| crystal | symmetry | system | functional | remark | result |
|---|---|---|---|---|---|
| Ti3NbGe5Si3 | P2 | Bi substituting for Ge (next to 4 Ge, 1 Nb, 5 Si and 4 Ti), 1 in 15 | optB88-vdW | - | electronic density of states near the Fermi level (within about 0.4 eV) 0.347 states/eV per atom |
| Ga2In4As3Sb3 | Pm, #6 | neutral Ga-on-As antisite (site 2 of 3), periodic cell with 24 atoms | DFT-PBEsol | - | electronic density of states near the Fermi level (within about 0.4 eV) 0.199 states/eV per atom |
| RuNbK2O6 | Fm-3m, #225 | neutral C in an interstitial position, periodic cell with 30 atoms | r2SCAN+rVV10 | - | electronic density of states near the Fermi level (within about 0.4 eV) 0.430 states/eV per atom |
| In2SnGeP4 | Fmm2, #42 | - | DFT-HSE06 | - | electronic density of states near the Fermi level (within about 0.4 eV) 0.085 states/eV per atom |
| In2PAs | P4/mmm, #123 | Ge incorporated on the As sublattice, site fraction 1/8 | r2SCAN+SOC | - | electronic density of states near the Fermi level (within about 0.4 eV) 0.477 states/eV per atom |
| Zr4IrGa | P4/mcc | neutral Zr-on-Ir antisite, 24-atom cell | AM05 | - | electronic density of states near the Fermi level (within about 0.4 eV) 1.165 states/eV per atom |
| PtPS | P213, #198 | Br incorporated on the S sublattice, site fraction 1/16 | DFT (LDA) | - | electronic density of states near the Fermi level (within about 0.4 eV) 0.447 states/eV per atom |
| ZrPtSe2Te2 | P3m1 | neutral Zr vacancy (next to 3 Se and 3 Te), 36-atom cell | DFT-r2SCAN | - | electronic density of states near the Fermi level (within about 0.4 eV) 0.297 states/eV per atom |
| RhYMg | Pnma, #62 | Al incorporated on the Mg sublattice, site fraction 1/8 | DFT-HSE06 | - | electronic density of states near the Fermi level (within about 0.4 eV) 0.437 states/eV per atom |
| Co5B2Si | Fmmm, #69 | neutral B-on-Co antisite (4-fold site), periodic cell with 32 atoms | DFT-r2SCAN | - | electronic density of states near the Fermi level (within about 0.4 eV) 0.495 states/eV per atom; near-E_F spin polarization -32.27 %; M_tot per cell 18.82 μ_B; largest on-site spin moment 1.371 μ_B |
| AlNbZrC | P63mc, #186 | Ge incorporated on the Al sublattice, site fraction 1/8 | DFT-PBEsol | - | electronic density of states near the Fermi level (within about 0.4 eV) 0.351 states/eV per atom |
| Ti2CrIr | Fm-3m | - | r2SCAN+SOC | - | electronic density of states near the Fermi level (within about 0.4 eV) 0.649 states/eV per atom; largest on-site spin moment 1.766 μ_B; largest orbital moment magnitude on any atom 0.026 μ_B |
| MoZrS2Te2 | Cm, #8 | - | DFT (LDA) | - | electronic density of states near the Fermi level (within about 0.4 eV) 0.648 states/eV per atom |
| YPdGa2 | Cmcm | neutral Y-on-Pd antisite, 32-atom cell | HISS | - | electronic density of states near the Fermi level (within about 0.4 eV) 0.319 states/eV per atom |
| pyrite-type PdSe2 | - | Sc incorporated on the Pd sublattice, site fraction 1/8 | HSEsol | - | electronic density of states near the Fermi level (within about 0.4 eV) 0.435 states/eV per atom |
| Ga4Au3Ba2Ge | C222, #21 | Si incorporated on the Ga sublattice (site 2 of 3), site fraction 1/12 | DFT-HSE06 | - | electronic density of states near the Fermi level (within about 0.4 eV) 0.402 states/eV per atom |
| Pt5S2Se6Te2 | P1, #1 | - | rVV10 | - | electronic density of states near the Fermi level (within about 0.4 eV) 0.307 states/eV per atom |
| Ir7Nb | Fm-3m, #225 | neutral C in an interstitial position, periodic cell with 32 atoms | HISS | - | electronic density of states near the Fermi level (within about 0.4 eV) 0.499 states/eV per atom |
| InPd2SbBi | C2/m, #12 | - | SOGGA | - | electronic density of states near the Fermi level (within about 0.4 eV) 0.351 states/eV per atom |
| Ru3Ba4O10 | Cmce, #64 | In incorporated on the Ru sublattice (site 1 of 2), site fraction 1/6 | DFT-PBEsol | - | electronic density of states near the Fermi level (within about 0.4 eV) 0.453 states/eV per atom; near-E_F spin polarization 1.44 %; largest on-site spin moment 1.048 μ_B |
| Au4LaBa | I-4m2, #119 | - | DFT-HSE06 | - | electronic density of states near the Fermi level (within about 0.4 eV) 0.436 states/eV per atom |
| NbTiSi | P31m, #157 | - | DFT-PBEsol | - | electronic density of states near the Fermi level (within about 0.4 eV) 0.784 states/eV per atom |
| RuAl6 | Cmcm | - | SOGGA11 | - | electronic density of states near the Fermi level (within about 0.4 eV) 0.276 states/eV per atom |
| Nb3B2 | P4/mbm, #127 | In incorporated on the Nb sublattice (6-fold site), site fraction 1/18 | DFT-PBEsol | - | electronic density of states near the Fermi level (within about 0.4 eV) 0.360 states/eV per atom |
| VZnScO4 | Imma, #74 | - | AM05 | - | electronic density of states near the Fermi level (within about 0.4 eV) 0.359 states/eV per atom; near-E_F spin polarization 95.04 %; largest on-site spin moment 1.726 μ_B |
| AmRbCO5 | P63/mmc, #194 | - | N12 | doubtful | electronic density of states near the Fermi level (within about 0.4 eV) 0.439 states/eV per atom; near-E_F spin polarization 100 % |
| Sr2Au6Ge3 | P31m | Ag substituting for Au (3-fold site), 1 in 18 | HSE12s | - | electronic density of states near the Fermi level (within about 0.4 eV) 0.350 states/eV per atom |
| GaB4P5 | R3m | neutral H interstitial, 30-atom cell | DFT-r2SCAN | - | electronic density of states near the Fermi level (within about 0.4 eV) 0.084 states/eV per atom |
| Pt2Cu3Al2 | R3m | neutral Cu vacancy (next to 6 Al and 6 Cu), 28-atom cell | vdW-DF2 | - | electronic density of states near the Fermi level (within about 0.4 eV) 0.428 states/eV per atom |
| Pt5YMg4 | P4/mmm, #123 | neutral Pt-site vacancy (site 1 of 3), periodic cell with 40 atoms | vdW-DF2 | - | electronic density of states near the Fermi level (within about 0.4 eV) 0.331 states/eV per atom |
| Y2Rh3Cu | R-3m | - | DFT-PBEsol | - | electronic density of states near the Fermi level (within about 0.4 eV) 0.739 states/eV per atom |
| Sr3Pd4Sb4 | Immm | - | DFT-HSE06 | - | electronic density of states near the Fermi level (within about 0.4 eV) 0.385 states/eV per atom |